DFT results

α-quartz SiO2 (P3221), As on Si's site next to interstitial H, net spin 0 μB at charge 0 and 1 μB at charge -1 by HISS (remark: it has rearranged away from the named sites; one charge is never the lowest (negative U)) -> mass-weighted displacement ΔQ between the charge states (0/-1) 8.98 amu^½ Å, largest displacement of an atom between the charge states (0/-1) 1.09 Å
InGaZnO<sub>4</sub> (amorphous), Ga atom (neighbours O at 1.86, 1.88 and 1.89 Å; H at 1.56 Å; nearest metal Ga at 3.05 Å; 1.56 Å from the defect) at an O vacancy holding two H (charge +1; as one H on metal and a hydroxyl; the missing O was bonded to 1 In and 2 Ga; nearest metals Ga at 2.0 Å, Ga at 2.2 Å, In at 2.3 Å, Zn at 2.9 Å and Zn at 3.0 Å) by LAK on r2SCAN geometries (remark: a learned potential made the glass; it may ionize in a larger cell; this form is never the stable one in HSE06) -> net s spin on the atom (in its PAW sphere) 0.009 electrons, net p spin on the atom (in its PAW sphere) 0.011 electrons, net d spin on the atom (in its PAW sphere) 0.001 electrons
bare Ru(0001) surface, HfI4 adsorbed on a full inhibitor layer of acetylacetone (enol) (bound by Hacac → C5H7O2* + ½ H2; 2.5 per nm²), less one molecule per cell,, slab cell with a surface area of 1.57 nm² by rev-vdW-DF2//r2SCAN+rVV10 (remark: not checked against measurements) -> molecular adsorption energy (negative if bound) -1.71 eV
ZnO (P63mc) with Zr on 6.25% of the Zn sites (2.6×10²¹ cm⁻³), periodic array of neutral dopants, at the undoped r2SCAN lattice, no spin-orbit coupling by r²SCAN (remark: not checked against measurements) -> Fermi level above the conduction band edge 2.280 eV
SiH2I2 adsorbed on Si(111), with one CH3 on each top Si atom, coverage 0.87 per nm², intact by rev-vdW-DF2//r2SCAN+rVV10 (remark: not checked against measurements) -> adsorption energy (negative if bound) -0.32 eV
adsorbed Al(CH<sub>3</sub>)<sub>2</sub>F on the Al-terminated γ-TiAl(110) surface by RPBE//rev-vdW-DF2 (remark: the same calculation in rev-vdW-DF2 missed its lab check) -> adsorption energy (negative if bound) -0.68 eV, formation energy (against Al(s), CH4(g), HF(g) and H2(g)) -0.64 eV
amorphous Si3N4 with 4.3 NH2 and 4.3 NH per nm², (1-ethyl-1,4-cyclohexadiene)(ethylbenzene)ruthenium adsorbed on a full inhibitor layer of acetic acid (bound by AcOH + NH2* → C2H3O2* + NH3; 4.3 per nm²), 1.16 nm² cell by transition-state theory on ωB97M-V//r2SCAN+rVV10 (remark: not checked against measurements; crowded by its periodic images; one patch of a glass that a learned potential made; the slab has a lower form; with estimated vibrations) -> Arrhenius activation energy of molecular desorption (250 °C) 1.02 eV, log10 of the rate constant of molecular desorption in s⁻¹ (150 °C) 6.9, log10 of the rate constant of molecular desorption in s⁻¹ (250 °C) 9.3, log10 of the rate constant of molecular desorption in s⁻¹ (350 °C) 10.8
Al2O3 on cation-terminated In0.5Ga0.5As(001), O atom (bonded to 2 Al at 1.73 to 1.83 Å with an angle of 131°; 4.6 Å from the defect's centre; 2.7 Å into the amorphous Al2O3 from the interface) at an As vacancy (charge +3; 1.9 Å into the In0.5Ga0.5As from the interface) in a stack by PBEsol ΔSCF on HSE06 geometries (remark: atoms' shifts narrowly missed their lab check; one small model of the interface; the alloy is an ordered stand-in; includes a wider rearrangement of the stack; a bond of the stack has broken; not converged with the cell's size) -> core-level O 1s binding-energy shift (relative to the mean line inside the amorphous Al2O3 without the defect) -0.79 eV, initial-state part of the O 1s shift (relative to the mean line inside the amorphous Al2O3 without the defect) -0.28 eV